Calculated properties

1. As2O5 in Fdd2, #43, neutral V_O (site 3 of 3), 28-atom host supercell, O-rich regime: PBEsol defect formation enthalpy ΔHf 2.2 eV
2. (11-20)-oriented Ni2AsBi surface in P-6m2, #187, thickness t = 5.7 Å: PBEsol surface formation energy 1.0 J m-2
3. InB2N3 in Cmc2_1, #36: PBEsol hole conductivity effective mass (directional harmonic mean) 0.790 m_0, mixing enthalpy with respect to P63mc InN and P63mc BN 256.2 meV atom⁻¹
4. Ti2SiGe in Pmma, #51, Sb_Si, dopant: Sb, 25%: LDA electronic density of states near the Fermi level (within about 0.4 eV) 0.722 states/eV per atom
5. (11-20)-oriented CoNiSi2As2 surface in R3m, #160, thickness t = 8.2 Å: PBE surface formation energy 0.7 J m-2
6. NiCu5, (010) surface slab, ~11 Å thick: PBEsol unit-cell parameter a 3.532 Å, unit-cell parameter b 3.561 Å, mean NN distance 2.471 Å, vertical height h between the lowest and highest atoms 8.758 Å
7. (001)-oriented scheelite-type HfSiO4 surface in I4_1/a, #88, thickness t = 7.9 Å: PBE surface formation energy 0.9 J m-2
8. (11-20)-oriented YAlO3 surface in R-3c, #167, thickness t = 7.9 Å: r2SCAN (remark: doubtful: it includes the strain energy of another functional's geometry) surface formation energy 1.5 J m-2
9. diamond-cubic Ge in Fd-3m: PBE unit-cell parameter a 5.759 Å, ρ_calc 5.051 g cm⁻³, mean NN distance 2.494 Å, Ge–neighbour distance averaged over the 4 closest atoms 2.494 Å; vs experiment: a = 5.658 Å (298 K), density 5.33 g/cm³ (300 K, intrinsic)
10. Ni3AgIn8 in P422, #89: r2SCAN electronic density of states near the Fermi level (within about 0.4 eV) 0.459 states/eV per atom, mixing enthalpy with respect to I4/mcm AgIn2 and I4/mcm NiIn2 22.74 meV atom⁻¹
11. TiCu, (100) surface slab, ~8 Å thick: SCAN electronic density of states near the Fermi level (within about 0.2 eV) 0.866 states/eV per atom
12. Ti3SnS8, Sc substituting for Ti in a sheet, 1 in 9: r2SCAN unit-cell parameter a 7.030 Å, vertical height h between the lowest and highest atoms 2.929 Å, mean distance between the dopant and its 6 nearest neighbours 2.563 Å, change in the in-plane area per atom 0.254 %